Simulation summary

Sr2P7Br (space group P213, no. 198) by r²SCAN -> wavenumber of the most intense infrared band 131 cm^-1, infrared intensity I_IR of the strongest IR-active phonon 403 km/mol, infrared intensity sum 1090 km/mol, max. polar LO freq. 468 cm^-1
rock salt GeSe (space group Fm-3m, no. 225), electrons by HSE06 with spin–orbit coupling -> (PF/τ)_max (300 K) 24 ×10¹⁰ W/(m K² s), (PF/τ)_max (600 K) 100 ×10¹⁰ W/(m K² s), (PF/τ)_max (900 K) 230 ×10¹⁰ W/(m K² s)
yavapaiite-type BaZr(PO4)2 by HSE06 -> ion-clamped dielectric constant 2.78, refraction index 1.67, birefringence δ 0.023, reflectivity below the band gap 0.063, electronic polarisability 16.0 Å³ per formula unit
Heusler TbPd2Sn by r²SCAN -> maximum phonon energy 19 meV
GaCrO3 (space group C2/c, no. 15) by r2SCAN+U -> maximum phonon frequency 788 cm^-1, highest zone-center longitudinal optical phonon frequency 784 cm^-1, average phonon frequency ⟨ω⟩ 414 cm^-1, Θ_D from the first moment of the phonon DOS 794 K, largest phonon DOS gap 0 cm^-1, zero-point vibrational energy 77.0 meV per atom
PdPtS2 (space group Pmmm, no. 47), electrons by HSE06 with spin–orbit coupling -> (S²σ/τ)_max at T = 300 K subject to abs(S) ≥ 100 μV/K 7.9 ×10¹⁰ W/(m K² s)
orthorhombic CaHfO3 by r²SCAN -> wavenumber of the most intense Raman band 446 cm^-1, area % of the strongest Raman peak 17, absolute Raman efficiency of the dominant peak 30 ×10⁻⁹ per cm per sr, Raman efficiency summed over all modes 170 ×10⁻⁹ per cm per sr, average electronic dielectric constant 4.09
γ-BaAlF5, holes by r2SCAN with spin–orbit coupling (remark: The holes are so heavy that they may hop rather than move in bands, which the calculation assumes) -> thermoelectric power at 600 K and a carrier density of 1e+18 cm⁻³ 863 uV/K, thermoelectric power at 600 K and a carrier density of 1e+19 cm⁻³ 665 uV/K, thermoelectric power at 600 K and a carrier density of 1e+20 cm⁻³ 466 uV/K, thermoelectric power at 600 K and a carrier density of 1e+21 cm⁻³ 271 uV/K
Th2PON (space group P3m1), at 600 K by r²SCAN -> a-axis lattice thermal conductivity 7.0 W/m-K, lattice thermal conductivity κ_l in the b direction 7.0 W/m-K, κ_L,c 5.9 W/m-K
Ag2AlBSe4 (space group I-4), holes by HSE06 with spin–orbit coupling -> (PF/τ)_max (300 K) 25 ×10¹⁰ W/(m K² s), (PF/τ)_max (600 K) 52 ×10¹⁰ W/(m K² s), (PF/τ)_max (900 K) 64 ×10¹⁰ W/(m K² s)
ZnAl10O16 (space group R3m, no. 160), at T = 600 K by r²SCAN -> median mean free path (MFP) of heat-conducting phonons 39 nm, median group velocity of heat-carrying phonons 5.0 km/s, median heat-carrier lifetime 7.1 ps
CdGa4As4S (space group R3m, no. 160) by HSE06 with spin–orbit coupling -> intrinsic S at 600 K -739 uV/K, intrinsic S at 900 K -524 uV/K
SnSb2O6 (space group P-31m, no. 162) by r²SCAN (remark: without LO-TO splitting) -> ω_max(Γ) 652 cm^-1
1H-CaAlSi by r²SCAN -> resistivity at 300 K with current parallel to a 36 uOhm cm, ρ_c(300 K) 110 uOhm cm
Nb4VO12 (space group P1, no. 1) by r2SCAN+U -> formation energy per atom -2.85 eV per atom
Sr2As (space group I4/mmm, no. 139) by r2SCAN+rVV10 -> Sr c-axis RMS displacement at 298 K 0.119 Å, u_rms of Sr perpendicular to c at 298 K 0.129 Å, As c-axis RMS displacement at 298 K 0.090 Å, u_rms of As perpendicular to c at 298 K 0.115 Å